First-principles data

When aluminum-site cobalt in alpha-alumina (R-3c, No. 167) (q = -1, S = 3/2, approximately C3 symmetry) is calculated with HSE06, the total aluminum spin population is 0.01 electrons, the total cobalt spin population is 2.71 electrons and the total oxygen spin population is 0.28 electrons.